First-principles data

| Formula | Space group | Functional | ⟨V_Bader⟩(Li) [Å^3] | ⟨V_Bader⟩(Lu) [Å^3] | ⟨V_Bader⟩(Mn) [Å^3] | ⟨V_Bader⟩(O) [Å^3] |
|---|---|---|---|---|---|---|
| LiLuMnO3 | Cmcm | r2SCAN+U | 3.6 | 13.4 | 12.2 | 19.2 |